DFT results

1. amorphous WO3 with 4.1 OH per nm² (a model of tungsten's native oxide), carrying the product of O-H* + Ru(EtCp)(NC4H4) → O-Ru(EtCp)* + pyrrole, reaction Ru(EtCp)* + H2 → RuH* + EtCpH, in-plane cell area 1.46 nm²: HSE06-D3(BJ)//r²SCAN+rVV10 (remark: not checked against measurements; a lower path may exist; includes a rearrangement of the surface; one patch of a glass that a learned potential made; the reference surface relaxed to a lower form) activation barrier (from the adsorbed state) 1.51 eV
2. clean (100) surface of TiN, reaction [C4H9S]* + ZrCp(NMe2)3 → NMe2* + [C4H9S]Zr(C5H5)(NMe2)2 (ZrCp(NMe2)3 = (cyclopentadienyl)tris(dimethylamido)zirconium) at a full inhibitor layer of butanethiol (bound by BuSH → C4H9S* + ½ H2; 5.6 per nm²), less one molecule per cell,, in-plane cell area 1.78 nm²: rev-vdW-DF2//r²SCAN+rVV10 (remark: not checked against measurements; from a constrained structure, not a true saddle; its electronic state is in doubt; the reference layer relaxed to a lower form) activation barrier (from the adsorbed state) 4.91 eV
3. amorphous Si3N4 surface with 4.3 NH2 nm⁻² and 4.3 NH nm⁻², reaction N-H* + Ru(acac)2(CO)2 → N-Ru(acac)(CO)2* + Hacac (Ru(acac)2(CO)2 = bis(acetylacetonato)dicarbonylruthenium), in-plane cell area 2.33 nm²: ωB97M-V//r²SCAN+rVV10 (remark: r2SCAN+rVV10 missed its lab check on barriers; its edge-sharing tetrahedra may be unusually reactive; one patch of a glass that a learned potential made; the saddle may be that of another motion; the slab has a lower form) activation barrier (from the adsorbed state) 1.43 eV, transition-state energy (relative to the separated reactants) 0.25 eV
4. bare Pt(111), reaction Ru(cymene)(chd) → C16H21Ru* + H* (by C-H scission; Ru(cymene)(chd) = (1,3-cyclohexadiene)(p-cymene)ruthenium), 1.07 nm² cell: optB88-vdW//r²SCAN+rVV10 (remark: r2SCAN+rVV10 missed its lab check on barriers; a higher saddle may lie on the way; crowded by its periodic images; its electronic state is in doubt; the adsorbed molecule has a nearly broken bond) activation barrier (from the adsorbed state) 1.08 eV